{"formula": "cobalt (Co)", "sg": "No. 225", "case": "Br–vacancy complex, ferromagnetic, vacancies in equilibrium, under 1 bar each of HBr and H2, if no compound forms", "xc": "RPBE", "remark": "not checked against measurements", "log₁₀ solubility of Br (Br/host atomic ratio) at 100 °C": -53.2, "log₁₀ solubility of Br (Br/host atomic ratio) at 400 °C": -31.4, "log₁₀ solubility of Br (Br/host atomic ratio) at 800 °C": -21.2}